Relaxed structures from a DFT study of interstitial H at the In core of the perfect 60° dislocation in InP (F-43m)

They can include metastable forms and reference structures, such as a clean host or a free molecule. Learned potentials proposed many of the starting structures, and made any amorphous part.

The defect in the dipole's cell (HIn288P288, net moment 1 μB), relaxed in r2SCAN:
577
Lattice="19.6787 -20.5315 -0.9592 23.5939 20.5315 0.4259 0 0 16.707" pbc="T T T"
P 23.899 -3.848 -0.063
In 19.038 -2.975 -0.07
In 26.297 -2.975 -0.052
P 16.701 -3.884 0.037
P 31.564 -3.55 0.049
P 21.698 -7.259 0.122
P 29.082 -7.187 0.127
In 24.1 -6.407 0.088
P 21.53 -17.528 0.215
In 23.986 -16.655 0.206
P 24.14 -14.088 0.224
In 26.585 -13.257 0.227
P 26.639 -10.669 0.188
In 21.769 -9.818 0.2
In 29.073 -9.803 0.211
In 16.899 -6.42 0.207
In 31.503 -6.209 0.177
P 11.422 -0.631 0.236
In 16.804 -16.678 0.268
P 16.945 -14.126 0.34
In 19.34 -13.242 0.264
P 19.371 -10.687 0.262
In 14.617 -9.848 0.4
P 14.545 -7.32 0.41
In 34.193 -2.823 0.412
P 12.24 -10.711 0.54
In 12.06 -3.084 0.453
In 9.823 -6.616 0.644
P 42.185 -0.466 0.595
P 34.947 -0.351 0.603
In 37.445 0.452 0.58
P 7.409 -7.331 0.772
P 9.802 -4.128 0.8
P 37.996 2.963 0.769
In 5.365 -2.933 0.934
In 33.451 4.067 0.948
In 35.852 7.305 0.894
P 33.437 6.574 1.013
P 6.053 -0.45 1.143
In 1.355 0.471 1.113
P 31.087 3.219 1.147
In 31.014 10.685 1.117
In 8.582 0.385 1.163
P 9.219 2.899 1.194
In 28.653 7.367 1.211
P 28.613 9.889 1.23
In 11.797 3.604 1.276
P 11.774 6.253 1.254
P 26.306 6.428 1.326
In 14.187 7.206 1.319
P 14.206 9.825 1.255
P 21.486 9.81 1.349
In 16.645 10.663 1.328
In 23.886 10.687 1.318
P 16.727 13.25 1.328
In 26.349 14.149 1.309
P 16.854 2.956 1.443
In 26.439 3.884 1.391
P 19.114 6.388 1.387
In 21.519 7.247 1.38
P 23.954 13.245 1.353
In 19.182 14.076 1.372
P 26.553 16.698 1.4
P 14.917 -0.557 1.462
P 24.098 2.962 1.486
In 19.261 3.822 1.477
P 19.479 16.632 1.491
In 21.923 17.547 1.459
In 17.255 0.404 1.629
P 22.153 -0.46 1.722
P 29.314 -0.41 1.722
In 24.519 0.43 1.712
P 20.264 -3.851 2.039
P 27.672 -3.797 2.05
In 22.641 -2.986 1.999
In 31.41 0.875 2.017
In 15.491 -3.007 2.105
In 30.116 -2.879 2.097
P 25.367 -7.242 2.185
In 20.476 -6.401 2.204
In 27.787 -6.372 2.199
P 17.936 -17.567 2.347
In 20.357 -16.658 2.304
P 20.522 -14.1 2.346
In 22.939 -13.232 2.312
P 22.987 -10.666 2.288
P 30.275 -10.72 2.312
In 25.408 -9.816 2.269
P 18.1 -7.279 2.295
P 32.723 -7.151 2.287
In 15.798 -13.237 2.44
In 18.181 -9.825 2.355
In 35.195 -6.379 2.443
P 15.801 -10.699 2.477
In 13.355 -6.482 2.512
P 13.214 -3.962 2.52
P 35.392 -3.798 2.485
In 11.044 -9.911 2.645
In 37.915 -2.978 2.568
P 11.01 -7.404 2.715
P 38.562 -0.473 2.659
In 41.022 0.436 2.665
In 34.038 0.679 2.796
In 6.286 -6.444 2.88
In 8.778 -3.176 2.917
In 36.941 3.919 2.876
P 6.378 -3.91 3.003
P 34.551 3.16 3.021
P 37.007 6.446 2.968
In 32.255 7.371 3.121
P 2.476 -0.429 3.194
In 4.94 0.465 3.228
In 29.915 4.063 3.246
P 32.215 9.884 3.189
P 9.528 -0.734 3.282
P 5.49 2.996 3.251
In 7.997 3.799 3.277
P 8.107 6.385 3.28
P 29.86 6.569 3.286
In 10.57 7.189 3.328
In 27.445 10.723 3.334
In 12.999 10.751 3.323
In 13.556 0.255 3.425
P 13.138 2.839 3.386
P 15.449 6.37 3.424
In 25.112 7.279 3.418
P 17.861 9.807 3.422
P 25.066 9.829 3.403
In 20.283 10.657 3.439
P 27.481 13.261 3.385
In 22.786 14.105 3.449
P 27.643 3.016 3.481
In 15.551 3.781 3.499
P 22.733 6.394 3.473
In 17.872 7.23 3.465
P 20.367 13.222 3.46
P 23.042 16.659 3.54
In 25.457 17.591 3.504
P 20.511 2.968 3.585
In 22.892 3.839 3.562
P 18.533 -0.456 3.758
P 25.755 -0.467 3.835
In 20.905 0.425 3.773
In 28.074 0.504 3.776
P 23.923 -3.845 4.104
In 19.031 -2.975 4.102
In 26.335 -2.985 4.104
P 16.695 -3.885 4.212
P 31.576 -3.562 4.247
P 21.704 -7.257 4.297
P 29.085 -7.185 4.303
In 24.107 -6.405 4.26
P 21.522 -17.53 4.385
In 16.808 -16.678 4.447
In 23.981 -16.656 4.379
P 24.139 -14.088 4.399
In 26.584 -13.256 4.403
In 19.342 -13.241 4.44
P 19.374 -10.686 4.438
P 26.64 -10.668 4.364
In 21.772 -9.816 4.375
In 29.073 -9.8 4.387
In 16.897 -6.422 4.382
In 31.51 -6.217 4.355
P 11.422 -0.633 4.414
P 16.947 -14.126 4.517
In 14.615 -9.851 4.577
P 14.543 -7.322 4.587
In 12.06 -3.087 4.631
In 34.211 -2.885 4.575
P 12.237 -10.716 4.717
P 42.159 -0.466 4.74
In 9.822 -6.619 4.822
P 35.029 -0.417 4.828
In 37.494 0.441 4.77
P 7.408 -7.337 4.95
P 9.801 -4.131 4.978
P 38.003 2.96 4.951
In 5.374 -2.932 5.111
In 33.442 4.058 5.139
In 35.85 7.3 5.073
P 33.436 6.565 5.194
P 6.059 -0.448 5.319
In 8.586 0.387 5.34
In 1.338 0.469 5.274
P 31.084 3.189 5.32
In 31.013 10.678 5.295
P 9.22 2.901 5.369
P 11.774 6.256 5.428
In 28.664 7.337 5.399
P 14.204 9.831 5.427
P 28.617 9.865 5.409
In 11.799 3.607 5.452
P 26.309 6.419 5.503
In 14.187 7.211 5.494
P 21.486 9.806 5.526
In 16.641 10.675 5.499
In 23.884 10.685 5.497
P 23.954 13.242 5.529
P 16.72 13.262 5.495
In 19.17 14.094 5.541
In 26.347 14.151 5.482
P 14.916 -0.559 5.638
P 16.852 2.954 5.619
In 26.453 3.875 5.569
P 19.111 6.387 5.563
In 21.517 7.244 5.557
P 19.405 16.657 5.607
P 26.565 16.698 5.576
In 21.869 17.549 5.614
P 24.107 2.961 5.66
In 19.258 3.822 5.654
In 17.254 0.402 5.804
P 22.152 -0.46 5.893
P 29.319 -0.412 5.904
In 24.518 0.428 5.889
P 20.256 -3.854 6.206
P 27.664 -3.801 6.23
In 22.631 -2.988 6.154
In 31.439 0.839 6.204
In 15.492 -3.008 6.283
In 30.107 -2.883 6.264
In 25.407 -9.819 6.445
P 25.365 -7.244 6.36
In 20.473 -6.403 6.376
In 27.784 -6.377 6.372
P 17.944 -17.565 6.525
In 20.363 -16.657 6.48
P 20.524 -14.099 6.522
In 22.941 -13.232 6.488
P 22.987 -10.667 6.464
P 30.273 -10.724 6.488
In 18.18 -9.826 6.529
P 18.098 -7.28 6.47
P 32.722 -7.16 6.47
In 15.798 -13.237 6.616
In 35.194 -6.392 6.621
P 15.799 -10.7 6.653
In 13.354 -6.484 6.689
P 13.215 -3.964 6.698
P 35.388 -3.814 6.682
In 37.912 -2.986 6.736
In 11.041 -9.915 6.822
P 38.613 -0.491 6.836
In 41.059 0.436 6.837
P 11.009 -7.407 6.892
In 34.071 0.677 6.957
In 6.285 -6.443 7.055
In 8.779 -3.176 7.096
In 36.94 3.92 7.052
P 37.007 6.446 7.147
P 6.38 -3.909 7.182
P 34.552 3.158 7.208
In 32.251 7.362 7.303
P 2.469 -0.427 7.356
In 4.935 0.465 7.397
P 5.487 2.996 7.423
P 32.213 9.876 7.367
P 9.529 -0.734 7.459
In 7.996 3.797 7.451
In 29.946 4.002 7.467
P 8.106 6.383 7.455
P 29.87 6.522 7.472
In 10.569 7.186 7.503
In 12.999 10.745 7.5
In 27.44 10.73 7.499
In 13.556 0.255 7.602
P 13.138 2.839 7.562
P 15.45 6.369 7.598
P 22.73 6.392 7.648
In 17.871 7.232 7.64
In 25.111 7.272 7.594
P 17.859 9.811 7.592
P 25.066 9.824 7.579
In 20.282 10.66 7.611
P 20.364 13.227 7.623
P 27.48 13.266 7.557
In 22.784 14.108 7.621
P 27.646 3.008 7.663
In 15.551 3.78 7.675
In 22.893 3.837 7.736
P 23.033 16.664 7.682
In 25.451 17.592 7.667
P 20.511 2.966 7.759
P 18.529 -0.46 7.933
In 20.9 0.422 7.945
P 25.752 -0.462 8.009
In 28.082 0.5 7.965
In 26.269 -2.99 8.246
P 23.877 -3.858 8.265
In 19.037 -2.977 8.278
In 24.094 -6.415 8.431
P 16.699 -3.886 8.389
P 31.548 -3.567 8.432
P 26.638 -10.673 8.541
In 21.767 -9.821 8.549
P 21.692 -7.263 8.471
P 29.079 -7.194 8.479
In 31.501 -6.221 8.53
P 21.531 -17.528 8.56
In 16.816 -16.675 8.624
In 23.986 -16.656 8.554
P 24.14 -14.09 8.575
In 26.585 -13.26 8.579
In 19.343 -13.242 8.616
P 19.37 -10.688 8.613
In 29.072 -9.81 8.563
In 16.896 -6.423 8.558
P 11.423 -0.631 8.592
P 16.949 -14.124 8.692
In 34.186 -2.86 8.743
In 14.612 -9.854 8.753
P 14.542 -7.324 8.763
In 12.062 -3.085 8.809
P 12.235 -10.721 8.893
P 42.188 -0.465 8.915
In 37.561 0.445 8.935
In 9.823 -6.617 8.998
P 35.1 -0.436 8.961
P 7.408 -7.332 9.125
P 38.011 2.968 9.127
P 9.804 -4.129 9.156
In 5.364 -2.932 9.286
In 33.416 4.036 9.327
In 35.842 7.294 9.251
In 1.358 0.471 9.45
P 33.429 6.549 9.374
P 6.048 -0.448 9.493
In 8.578 0.385 9.515
P 9.217 2.898 9.544
P 31.094 3.089 9.548
In 28.65 7.361 9.549
In 31.012 10.683 9.469
In 11.796 3.603 9.628
P 11.773 6.251 9.604
P 14.207 9.82 9.6
P 28.612 9.884 9.573
P 19.112 6.388 9.737
P 26.307 6.413 9.676
In 14.187 7.202 9.67
In 21.518 7.247 9.733
P 21.484 9.81 9.7
In 16.643 10.666 9.675
In 23.884 10.688 9.671
P 23.952 13.247 9.702
P 16.723 13.255 9.674
In 19.177 14.077 9.716
In 26.346 14.152 9.658
P 19.457 16.639 9.742
P 26.551 16.701 9.748
P 14.919 -0.558 9.815
P 16.853 2.955 9.795
P 24.102 2.96 9.836
In 19.26 3.821 9.829
In 26.453 3.864 9.752
In 21.911 17.55 9.777
In 17.257 0.402 9.982
P 22.138 -0.467 10.067
P 29.312 -0.395 10.086
In 24.498 0.425 10.056
In 22.636 -2.992 10.342
In 29.91 -2.893 10.316
P 20.259 -3.855 10.388
P 27.537 -3.842 10.368
P 25.336 -7.265 10.535
In 27.752 -6.411 10.536
In 15.495 -3.007 10.46
P 22.976 -10.675 10.64
In 25.395 -9.836 10.62
P 18.097 -7.28 10.647
P 32.731 -7.173 10.637
In 20.473 -6.404 10.555
P 17.956 -17.559 10.701
In 20.373 -16.657 10.656
P 20.523 -14.101 10.699
In 22.939 -13.239 10.664
P 30.272 -10.731 10.666
In 18.181 -9.825 10.706
In 31.444 0.777 10.666
In 15.801 -13.235 10.791
P 15.8 -10.698 10.829
In 35.211 -6.42 10.817
P 35.478 -3.831 10.793
In 13.357 -6.482 10.865
P 13.218 -3.962 10.875
In 38.037 -2.984 10.868
In 11.044 -9.91 10.998
P 38.656 -0.476 11.018
In 41.094 0.441 11.013
P 11.011 -7.403 11.068
In 34.172 0.656 11.067
In 6.284 -6.442 11.231
In 36.939 3.923 11.228
In 8.776 -3.175 11.271
P 37.009 6.449 11.322
P 6.375 -3.908 11.355
P 34.553 3.155 11.388
P 2.466 -0.426 11.543
In 32.243 7.375 11.471
P 32.214 9.888 11.54
P 9.526 -0.733 11.634
In 4.933 0.464 11.578
P 5.487 2.994 11.602
In 7.995 3.794 11.628
In 29.921 4.079 11.581
P 8.104 6.379 11.632
P 29.846 6.585 11.627
P 13.137 2.839 11.739
In 10.569 7.179 11.679
In 13.004 10.727 11.673
In 27.443 10.726 11.677
P 27.479 13.264 11.733
In 13.556 0.255 11.778
P 27.656 2.991 11.834
P 15.45 6.368 11.776
P 22.733 6.393 11.824
In 17.873 7.227 11.816
In 25.114 7.276 11.765
P 17.862 9.806 11.769
P 25.065 9.827 11.753
In 20.284 10.661 11.79
P 20.369 13.229 11.805
In 22.788 14.111 11.798
In 25.448 17.593 11.849
P 20.511 2.966 11.937
In 15.552 3.779 11.852
In 22.893 3.836 11.913
P 23.027 16.669 11.87
P 18.534 -0.458 12.113
In 20.906 0.423 12.128
In 28.024 0.453 12.132
P 25.698 -0.479 12.186
P 23.888 -3.861 12.46
P 31.049 -3.769 12.53
H 32.352 -3.198 12.475
In 19.039 -2.975 12.459
In 26.285 -2.989 12.462
In 24.094 -6.417 12.616
P 16.701 -3.883 12.567
P 21.526 -17.531 12.742
In 23.982 -16.663 12.734
P 26.615 -10.695 12.718
In 21.769 -9.82 12.729
In 29.045 -9.849 12.741
P 21.692 -7.263 12.651
P 29.016 -7.248 12.657
In 16.9 -6.42 12.736
In 31.444 -6.375 12.7
In 16.844 -16.653 12.803
P 24.131 -14.098 12.754
In 26.575 -13.276 12.757
In 19.351 -13.234 12.794
P 19.372 -10.682 12.791
P 11.421 -0.631 12.766
P 16.958 -14.107 12.87
In 14.619 -9.846 12.931
P 14.546 -7.318 12.941
In 12.06 -3.085 12.984
In 35.098 -2.711 12.992
P 12.242 -10.707 13.07
P 42.175 -0.461 13.115
In 37.655 0.509 13.129
In 9.823 -6.617 13.174
P 35.207 -0.239 13.192
P 7.408 -7.331 13.302
P 9.802 -4.128 13.331
P 38.042 3.018 13.306
In 35.854 7.311 13.425
In 5.365 -2.932 13.463
In 33.431 4.087 13.499
P 33.439 6.591 13.542
In 1.35 0.468 13.638
In 31.012 10.684 13.646
P 6.051 -0.448 13.672
In 8.58 0.385 13.692
P 9.217 2.899 13.723
P 31.055 3.292 13.683
In 28.654 7.359 13.741
In 31.485 0.795 13.807
In 11.797 3.603 13.806
P 11.773 6.252 13.783
In 14.187 7.203 13.849
P 14.206 9.823 13.783
P 28.613 9.883 13.757
In 23.886 10.689 13.847
In 26.347 14.152 13.834
In 26.453 3.871 13.901
P 19.113 6.387 13.915
P 26.308 6.419 13.851
In 21.519 7.246 13.908
P 21.486 9.809 13.877
In 16.647 10.652 13.855
P 16.746 13.242 13.855
P 23.953 13.247 13.88
In 19.193 14.092 13.899
P 26.553 16.701 13.926
P 14.918 -0.557 13.992
P 16.853 2.955 13.973
P 24.105 2.961 14.014
In 19.261 3.821 14.007
P 19.433 16.659 13.966
In 21.897 17.554 13.969
In 17.257 0.403 14.159
P 22.144 -0.463 14.255
P 29.304 -0.373 14.256
In 24.507 0.427 14.258
In 22.637 -2.989 14.527
P 20.261 -3.854 14.568
P 27.595 -3.817 14.601
In 15.495 -3.006 14.637
P 25.348 -7.254 14.718
In 20.474 -6.404 14.735
In 27.764 -6.391 14.74
In 29.979 -2.828 14.697
In 20.372 -16.656 14.839
In 22.94 -13.235 14.844
P 22.98 -10.671 14.82
P 30.272 -10.728 14.843
In 25.399 -9.827 14.802
P 18.098 -7.28 14.826
P 32.725 -7.161 14.825
P 17.955 -17.559 14.885
P 20.524 -14.099 14.878
In 18.18 -9.826 14.885
In 15.795 -13.239 14.971
P 15.8 -10.7 15.007
In 13.357 -6.481 15.043
In 35.215 -6.422 14.969
P 13.217 -3.961 15.051
In 11.044 -9.909 15.175
P 11.011 -7.402 15.245
P 35.54 -3.846 15.158
In 38.064 -2.984 15.165
P 38.636 -0.468 15.238
In 41.079 0.442 15.223
In 33.859 0.673 15.252
In 6.285 -6.442 15.409
In 8.775 -3.175 15.447
In 36.917 3.913 15.408
P 6.375 -3.908 15.533
P 34.531 3.133 15.545
P 37.003 6.442 15.497
P 2.469 -0.428 15.724
In 32.246 7.375 15.651
P 32.214 9.889 15.719
P 9.527 -0.733 15.811
In 4.935 0.463 15.758
P 5.487 2.994 15.782
In 7.996 3.795 15.808
In 29.904 4.056 15.789
P 8.105 6.38 15.811
P 29.854 6.572 15.823
P 13.137 2.84 15.917
In 10.569 7.181 15.86
In 25.113 7.276 15.942
P 25.066 9.827 15.93
In 13.002 10.736 15.859
In 27.442 10.73 15.857
P 27.479 13.267 15.912
In 13.556 0.256 15.955
P 27.628 3.028 16.016
In 15.552 3.78 16.03
P 15.45 6.369 15.954
P 22.732 6.395 16.002
In 17.874 7.228 15.995
P 17.863 9.806 15.953
In 20.285 10.659 15.966
P 20.371 13.228 15.985
In 22.79 14.111 15.979
In 25.45 17.591 16.028
P 20.513 2.968 16.115
In 22.894 3.84 16.088
P 23.029 16.667 16.052
P 18.532 -0.458 16.291
In 20.903 0.424 16.308
In 28.094 0.528 16.3
P 25.765 -0.452 16.371
